{"compound": "otherwise H-covered Si(110)", "system": "reaction F* + H* → HF(g) (recombinative desorption) at two bonded surface atoms (Ge-F and Ge-H), 1.25 nm² cell", "method": "HSE06-D3(BJ)//r²SCAN+rVV10 with a ωB97M-V cluster correction", "remark": "not checked against measurements", "reaction energy to the separated products [eV]": 1.89, "reaction energy ΔE before by-product desorption, products adsorbed [eV]": 1.64, "energy needed to release the adsorbed product into the gas phase [eV]": 0.25}
{"compound": "reaction Ru(dmbd)(CO)* → Ru(CO)* + dmbd* on Ru/Si-terminated CsCl-type RuSi(110)", "system": "dmbd: 2,3-dimethylbutadiene", "method": "rev-vdW-DF2", "remark": "this method puts whole depositions too far uphill", "ΔE_r (each adsorbed species calculated separately) [eV]": 1.02}
{"compound": "Langmuir–Hinshelwood step cyclo[CCHCHCHCHCH](a) + O(a) → cyclo[CCCHCHCHCH](a) + OH(a) over Mo(110)", "method": "optB88-vdW//rev-vdW-DF2", "remark": "not checked against measurements", "ΔE_r (each adsorbed species calculated separately) [eV]": 0.64}
{"compound": "reaction Ti(CH3NCH2)(N(CH3)2)2(Cp)* → Ti(N(CH3)2)2(Cp)* + CH3NCH2* on Al-terminated γ-TiAl(110)", "method": "optB88-vdW//rev-vdW-DF2", "remark": "this method puts whole depositions too far uphill", "ΔE_r (each adsorbed species calculated separately) [eV]": -1.16}